Computed values

HSE06 hybrid DFT gives Al3Ga2AsSb4 (space group Cm) (-2% [010] uniaxial strain) a calculated smallest direct gap of 1.113 eV, an energy relative to the unstrained cell of 3.323 meV/atom and a uniaxial stress, positive in tension of -1.905 GPa.